* a-SiO2 slab with 4.1 surface OH per nm², reaction O-H* + AlMe2(OiPr) → O-AlMe(OiPr)* + CH4 (AlMe2(OiPr) = isopropoxodimethylaluminium) at a full inhibitor layer of acetic acid (bound by AcOH + OH* → C2H3O2* + H2O; 3.4 per nm²), less one molecule per cell,, 1.45 nm² slab cell, gas phase at 10 Pa: transition-state theory on r²SCAN+rVV10 (remark: not checked against measurements; one patch of a glass that a learned potential made; the slab has a lower form; with estimated vibrations) log10(net TOF / s⁻¹) at 150 °C, without competing reactions 2.5, log10(net TOF / s⁻¹) at 250 °C, without competing reactions 2.2, log10(net TOF / s⁻¹) at 350 °C, without competing reactions 1.5
* one Cu atom adsorbed on bare β-Mo2N-type tetragonal W2N(001): rev-vdW-DF2 (remark: the surface is metastable, as it has a lower form) nearest-neighbor W distance at the lowest-energy site 2.63 Å, elevation above the unadsorbed surface's outermost atom at the energetically lowest site 1.31 Å, Bader charge at the lowest-energy site -0.30 e, unsigned Hirshfeld spin moment of the adatom in its ground-state adsorption site 0.00 μB
* gas-phase dissociative ionization e⁻ + SnH3Ph → SnH2Ph⁺ + H + 2 e⁻: r²SCAN-D4//ωB97X-D3(BJ) (remark: not checked against measurements) thermodynamic energy threshold E_thr at 0 K 9.86 eV
* pre-reactive complex for the oxidative addition reaction Ru(CO)4 + HI → RuHI(CO)4 in the gas phase, multiplicity = 1: ωB97M-V//ωB97X-D3(BJ) (remark: not checked against measurements) H − H(separated reactants) at 298 K -52.2 kJ/mol
* gaseous TiCl3(NH3), name: amminetrichlorotitanium: ωB97X-D3(BJ) widest angle at titanium between Ti–Cl and Ti–N bonds 98 degrees
* an isolated pair of neutral Sn atoms, lowest electronic state found, spin-unrestricted: scalar-relativistic MP2 (remark: unlike r2SCAN's) Nα − Nβ at R = 0.9 Å 2, Nα − Nβ at R = 2.2 Å 0.00
* tin at the coincidence interface joining the (111) face of copper to the tantalum-terminated (0001) face of trigonal Ta2N, interfacial solute density of one atom per 0.72 nm², 13:9 surface cells in coincidence at 13.9°, Ta2N side strained by -1.2% and -1.2%: r²SCAN (remark: not checked against measurements; an idealized interface, with no sites tried inside the Ta2N; the conductor would break within itself first) solute segregation energy to the free Cu fracture surface relative to a substitutional site in bulk Cu (negative if bound) -1.51 eV
* Ge-doped rutile TiO2 (5 Ge replacing Ti in 8 formula units), one quasi-random cell, stress-free, space group Immm, the ideal rutile cell's axes a ≤ b: GGA-PBEsol (remark: the same calculation in r2SCAN+rVV10 missed its lab check; undoped rutile TiO2 comes out much too soft) frequency of the a-polarised soft phonon 61 cm^-1, soft TO mode frequency for E ∥ b 61 cm^-1, soft phonon frequency for polarization along c 376 cm^-1, soft-mode share of the a-axis lattice permittivity 0.23, soft-mode fraction of the ionic dielectric tensor component ε_ion,bb 0.23, c-axis soft-mode contribution normalized to the c-axis ionic dielectric constant 0.87
* rutile TiO2 codoped with 1 N_O and 1 F_O per 8 f.u., most stable configuration found, cell and ions fully relaxed, Cm symmetry, ideal rutile axes (a ≤ b): r²SCAN+rVV10 (remark: this method missed its lab check; undoped rutile TiO2 comes out much too soft) frequency of the a-polarised soft phonon 90 cm^-1, soft TO mode frequency for E ∥ b 90 cm^-1, soft phonon frequency for polarization along c 99 cm^-1, soft-mode share of the a-axis lattice permittivity 0.13, soft-mode fraction of the ionic dielectric tensor component ε_ion,bb 0.13, c-axis soft-mode contribution normalized to the c-axis ionic dielectric constant 0.46
* hexagonal zinc oxide [P6_3mc, no. 186], I1-type BSF on (0001): HSE06 on r²SCAN geometries (remark: not checked against measurements) planar fault energy 40.9 mJ/m²
* gas-phase adduct of AlH(CH3)2 with N2H4 preceding protonolysis to AlH(NH2NH)(CH3) and CH4, multiplicity = 1: ωB97X-D3(BJ) molar entropy at 298 K and 1 bar referenced to the isolated reactants -161.2 J/(mol K), Hirshfeld group charge Q of the atoms originating from the first reactant -0.29 e
* polar orthorhombic (Pca21) HfO2 with 25% Zr on the cation sites, the dopants filling adjacent cation planes in turn, normal to the b axis, zero external stress, Hf24Zr8O64 periodic cell, one domain, index 1 for the long axis and 3 for the polar axis, pointing along P relative to fluorite: r²SCAN (remark: not checked against measurements) piezoelectric strain coefficient d33 -1.7 pm/V, piezoelectric strain coefficient d31 -3.6 pm/V, piezoelectric strain coefficient d32 -2.0 pm/V, piezoelectric strain coefficient d15 -3.2 pm/V, piezoelectric strain coefficient d24 6.9 pm/V, piezoelectric strain coefficient d33,f of a laterally clamped film, along c -3.32 pm/V